Computed values

## BiSbTe3 (space group P2/m), Be on Sb's site, an ordered alloy, in the growth that favours it most, with chemical potentials relative to the elements of -0.92 eV for Be and -0.33 eV for Sb
r²SCAN+rVV10 with HSE06 band edges + a hydrogenic model with r²SCAN's band mass results
remark: an unsure finite-size correction; not checked against measurements
formation energy with Fermi level at valence band top (charge 0): 1.03 eV

## hafnon (HfSiO₄), W on the Si site, at the chemical-potential limit giving the lowest formation energy, Δμ(W) = -0.04 eV, Δμ(Si) = -3.03 eV (elemental references)
r²SCAN with HSE06 band edges results
remark: not checked against measurements
formation energy with Fermi level at valence band top (charge +2): -4.45 eV
formation energy with Fermi level at valence band top (charge +1): -1.07 eV
formation energy with Fermi level at valence band top (charge 0): 3.28 eV
formation energy with Fermi level at valence band top (charge -1): 8.81 eV
formation energy with Fermi level at valence band top (charge -2): 15.10 eV
formation energy with Fermi level at valence band top (charge -3): 20.93 eV

## Ge1 Si3 (space group P4̄m2, no. 115), Ti on the Si site, ordered alloy, Wyckoff position 2g with 2 Si and 2 Ge neighbors at an average distance of 2.38 Å, most favorable growth conditions for this defect, Δμ_Ti = -1.66 eV, Δμ_Si = 0 eV
r²SCAN with HSE06 band edges results
remark: not checked against measurements
formation energy with Fermi level at valence band top (charge -2): 5.86 eV

## Al1 In1 P2 (space group P4̄m2, no. 115), Sn on the Al site, at the chemical-potential limit giving the lowest formation energy, Δμ(Sn) = 0 eV, Δμ(Al) = -1.39 eV (elemental references)
r²SCAN with HSE06 band edges results
remark: not checked against measurements
formation energy with Fermi level at valence band top (charge +1): -0.96 eV
formation energy with Fermi level at valence band top (charge -1): 3.26 eV
formation energy with Fermi level in mid gap: 0.17 eV